DFT results

Task: estimate the PBEsol result for thortveitite-type Mn2As2O7 (AFM stacking of FM (001) layers).
Answer: largest spin moment on one atom 4.335 μB and energy relative to the ferromagnetic start -20.58 meV per Mn atom

Q: What does HSE06+D3(BJ) give for C2H5Cl in #14 (external pressure of 3 GPa) (remark: without LO-TO splitting)?
A: The top optical phonon is 3224 cm⁻¹.